Calculated properties

formula  symmetry  method  lowest zone-center optical phonon frequency (negative if imaginary) [cm^-1]
MoWTiC₂  No. 160  PET-MAD-S 1.6 (machine-learned potential)  92.18
NaBr  Cmcm  DFT (PBEsol)  31.13